PbCu16Si7O24 (Pm)
functional: B3LYP
largest atomic moment: 0.54 μB
magnetisation: 0.00 T
lead of parallel spins over the best other order: -4 meV per magnetic atom

cubic Rh2CuTe (Fm-3m, #225)
functional: r2SCAN+rVV10
remark: the magnetic order is undecided
largest atomic moment: 0.37 μB
magnetisation: 0.16 T
size of the spin polarisation at Fermi level: 36 %
lead of parallel spins over the best other order: 3 meV per magnetic atom

triclinic Y6HfTcSi8O28 (P1, #1)
functional: r2SCAN
remark: the magnetic order is undecided
largest atomic moment: 3.42 μB
magnetisation: 0.10 T
lead of parallel spins over the best other order: 0.0 meV per magnetic atom

orthorhombic Ti6InGa (Cmmm, #65)
functional: r2SCAN
largest atomic moment: 0.94 μB
magnetisation: 0.00 T
size of the spin polarisation at Fermi level: 0.00 %

triclinic Bi30MoSbSe40S8 (P1, #1)
functional: r2SCAN+rVV10
remark: the magnetic order is undecided
largest atomic moment: 2.01 μB
magnetisation: 0.01 T
size of the spin polarisation at Fermi level: 50 %

Ti2FeCo3GaGe (R3m)
functional: r2SCAN
largest atomic moment: 1.40 μB
magnetisation: 0.00 T
size of the spin polarisation at Fermi level: 0.00 %

rhombohedral Ni5Be4Zn (R-3m, #166)
functional: r2SCAN
remark: the magnetic order is undecided
largest atomic moment: 0.13 μB
magnetisation: 0.06 T
size of the spin polarisation at Fermi level: 16 %
lead of parallel spins over the best other order: 1 meV per magnetic atom

monoclinic MnO(SeO4) (C2/c, #15)
functional: r2SCAN+U+rVV10
largest atomic moment: 2.31 μB
magnetisation: 0.00 T
lead of parallel spins over the best other order: -63 meV per magnetic atom